With r2SCAN on r2SCAN+rVV10 geometries, we obtain for a C atom (in C2H3O2; bonded to 2 O and C) of reacted acetic acid (split into C2H3O2 (on Ti) and H (on O)) on clean (110) face of TiO2 in the rutile structure (coverage 0.87 per nm²) (remark: other products may be lower) a Bader effective charge of carbon in the ground state of 1.62 e.